Crystal & Space group & Functional & Remark & Energy relative to the composition-weighted average of HfTa$_2$Nb$_2$C$_5$ and HfMo$_2$Nb$_2$C$_5$ in their Imm2 forms [meV per atom] \\
\hline
HfTaMoNb$_2$C$_5$ & Imm2, no. 44 & LDA (VWN) & doubtful: it includes the strain energy of another functional's geometry & -1.283 \\